First-principles data

compound  symmetry  system  functional  remark  result  experiment
ordered Hf0.5Ti0.5O2  I-4m2  (110) biaxial strain, ε = +1.5%  CHGNet 0.3.0 (machine-learned potential)  -  E(ε) − E(0) 2.707 meV atom⁻¹; ⟨σ_∥⟩ (tension positive) 2.187 GPa  -
Y2C2IBr  -  2D sheet, uniaxial strain ε_xx = +2%, x ∥ shortest lattice vector  GGA-PBE  -  DOS near E_F (about ±0.2 eV) 0.305 states/eV per atom; E(ε) − E(0) 2.179 meV atom⁻¹; uniaxial membrane stress (negative in compression) 1.862 N/m  -
Ga4TeSeS2  -  2D sheet, both in-plane lattice constants changed by +4%  r²SCAN  doubtful  ionization potential (IP) 6.17 eV  -
Cs4CdPb3Br12  Im-3m  (001) biaxial strain, ε = +2.4%  PET-OMat-S+D3(BJ) (machine-learned potential)  -  E(ε) − E(0) 7.023 meV atom⁻¹; ⟨σ_∥⟩ (tension positive) 1.117 GPa  -
WMoS2Se2  P-6m2  (0001) biaxial strain, ε = +0.5%  PBEsol+D3(BJ)-ATM  -  atomic volume 17.8 A^3/atom  -
CsVSi2O6  Pmn21  -  PBE+U  -  atomic volume 16.0 A^3/atom  -
selenium  P3121  (0001) biaxial strain, ε = -2.25%  revPBE+D3(BJ)  -  E(ε) − E(0) 2.222 meV atom⁻¹; ⟨σ_∥⟩ (tension positive) -1.101 GPa  -
ordered Hf0.75Ti0.25O2  C222  -  HSE  -  calculated lowest direct band-gap energy E_dir 4.673 eV  -
HfGeCSi  P3m1  -  PET-OMAD-S (machine-learned potential)  -  atomic volume 17.7 A^3/atom  -
B4PSb3  Cm  -  GGA-PBEsol  -  calculated lowest direct band-gap energy E_dir 0.551 eV  -
WMoPt2  Pmm2  -  MACE-MPA-0 (machine-learned potential)  -  lowest zone-center optical phonon frequency (negative if imaginary) 81.27 cm^-1  -
PdNiCuAg  Cm  -  DFT-LDA  -  net spin moment 0.07 Bohr magnetons per atom  -
wurtzite AlAs  P63mc  +3.6% biaxial strain in the (10-10) plane  GW (G₀W₀@PBE)  -  calculated lowest direct band-gap energy E_dir 1.884 eV  unstrained AlAs (F-43m): smallest direct gap = 3.0 eV (approximate)
rock-salt ScBi  Fm-3m  +1% uniaxial strain along [111], other dimensions held  GGA-PBEsol  -  mean nearest-neighbor separation 2.980 Å; minimum distance from Bi to its nearest neighbors 2.980 Å; d_max from Bi to its first coordination shell 2.980 Å  -
Hg3ZnTe4  P-4m2  +2.4% biaxial strain in the (001) plane  GGA-PBE  -  E(ε) − E(0) 4.410 meV atom⁻¹; ⟨σ_∥⟩ (tension positive) 0.869 GPa  -
RuNiCu2  P4/mmm  -  WC  -  net spin moment 0.40 Bohr magnetons per atom  -
Zn3S2Te  P3m1  -  DFT-LDA  -  K_0 71 GPa  -
paramelaconite (Cu4O3)  -  (001) biaxial strain, ε = +2.4%  DFT-LDA  -  lattice parameter a 5.868 Å; c-axis length 9.457 Å; crystal density 6.163 g/cm3; mean nearest-neighbor separation 1.840 Å; minimum distance from O to its nearest neighbors 1.808 Å; d_max from O to its first coordination shell 1.966 Å  unstrained Cu4O3 (paramelaconite, I41/amd): a = 5.837, c = 9.932 Å; unstrained Cu4O3 (paramelaconite, tetragonal, I41/amd): density = 6.04 g/cm³
KTiPBr  R3m  -  GGA-PBEsol  -  net spin moment 0.25 Bohr magnetons per atom  -
ZrCoGe2Si2  C2  -  r2SCAN+rVV10  -  formation energy per atom 0.00 eV/atom  -
cubic perovskite BTO  -  -0.8% [110] uniaxial strain  GW (G₀W₀@PBE)  -  calculated E_g 3.02 eV  unstrained BaTiO3 (Pm-3m): band gap = 3.41 eV (thermal gap from high-temperature equilibrium conductivity (above 600 C), conductivity minimum vs PO2)
EuPbSeTe  R3m  -  SevenNet-0 (machine-learned potential)  -  K_0 39 GPa  -
ScZnAlO4  R3m  -1.2% biaxial strain in the (0001) plane  rigid-ion Morse (force field)  -  E(ε) − E(0) 2.957 meV atom⁻¹; ⟨σ_∥⟩ (tension positive) -3.810 GPa  -
In2Ga2P3As  Pmm2  +1% [100] uniaxial strain  GGA-PBEsol  -  atomic volume 23.4 A^3/atom  -